Simulation summary

We ran r2SCAN on an In atom (bonded to 6 O; 3.86 Å from the defect) at an O vacancy (charge +2; the missing O was bonded to 1 In and 3 Zn; nearest metals Zn at 1.9 Å, Zn at 2.1 Å, In at 2.6 Å, Zn at 2.9 Å and Ga at 3.3 Å) in amorphous InGaZnO4 (cooled at 270 K/ps) (remark: not checked against measurements; a learned potential made the glass; includes a lasting rearrangement of the glass; without the cell's charged background, about 0.2 eV higher per unit of positive charge; with the core hole its sign may differ) and found that its In 1s binding energy shift without final-state effects, relative to the In average in the defect-free film is -0.92 eV and its initial-state In 1s core-level shift (CLS) from the same atom's binding energy in the pristine structure is -0.26 eV.